Crystal  Functional  Remark  Result
Y2Si2O7(110) with a Pd4Se(001) overlayer  r2SCAN+rVV10 with HSE06 band edges  this method failed a lab check: a barrier's change between two metals on one substrate  electron barrier height 3.06 eV; hole barrier height 3.56 eV
4H SiC(11-20) with an Ag(111) overlayer, coincidence cell 2  r2SCAN+rVV10 with HSE06 band edges  this method failed a lab check: a barrier's change between two metals on one substrate  electron barrier height 1.68 eV; hole barrier height 1.46 eV
4H-SiC with an a-Si0.5Y0.5O1.27N0.32 overlayer  r2SCAN with hybrid band edges  a learned potential made the glass; this method failed a lab check: barrier for electrons  electron tunneling barrier 1.45 eV
PdCoO2/Ge(111)  r2SCAN with HSE06 band edges  this method failed a lab check: a barrier's change between two nitrides or other such compounds on Si or Ge  electron barrier height 0.650 eV; hole barrier height 0.00253 eV